Formula  Space group  Case  Theory  Remark  Result
Ni2HfGe  Cmcm  (112) surface, no spin  r²SCAN  -  specific surface energy 1.74 J/m^2
NdThCo$_4$  No. 47  -  r²SCAN  -  formation energy from the elements -0.05 eV per atom
CuGeAsTe  No. 24  -  HSE06  -  average volume per atom 24.5 Å^3/atom
Hf15NbO32  P1  (011) surface  r²SCAN  -  specific surface energy 1.26 J/m^2
Mg$_2$Ge$_3$O$_8$  No. 12  -  r²SCAN  -  average volume per atom 10.4 Å^3/atom
Hf$_3$ZrN$_2$ (10$\bar{1}$) surface  No. 6  -  the study of adsorption in HSE06+D4 (starting from r2SCAN's structures)  on one of two sides that nearly tie  energy change on hydrogen adsorption using the HSE06 hybrid functional with Grimme's D4 dispersion -1.33 eV
Ag$_2$ZnGeTe$_3$S  No. 8  -  HSE06  -  calculated band gap 0.50 eV
Cu$_2$HgSnTeS$_3$  No. 8  -  HSE06 with spin-orbit coupling  -  HSE06+SOC band gap 0.49 eV; Δ$_{SO}$ (HSE06+SOC) 0.161 eV; spin splitting at the top of the valence band with the HSE06 hybrid functional 18 meV; linear-in-k spin-splitting parameter of the valence band edge from HSE06 0.94 eV Å; HSE06 Rashba fraction of the VBM spin texture 71 %; single-axis spin fraction at the valence band edge in HSE06 95 %
SbSe  No. 64  -  r2SCAN+D4  -  magnetic moment per atom 0.00 μB per atom
GaAl$_4$Sb$_5$ (010) surface  No. 44  -  r²SCAN  -  r²SCAN adsorption energy E$_{ads}$ of molecularly adsorbed CH$_4$ -0.08 eV
Fe$_2$Co$_2$Al (01$\bar{1}$5) surface  No. 166  slab: large  learned potential, on a structure that it relaxed and DFT didn't  -  COOH adsorption energy from a machine learning potential (structure relaxed with that potential, not DFT) -1.30 eV; HCOO adsorption energy from a machine learning potential (structure relaxed with that potential, not DFT) -1.57 eV; adsorption energy of COOH relative to that of HCOO from a machine-learned interatomic potential (geometry optimized with the potential, not with DFT) 0.269 eV
Na$_4$ThMo$_4$O$_{16}$  No. 88  -  r²SCAN  -  formation energy from the elements -2.47 eV per atom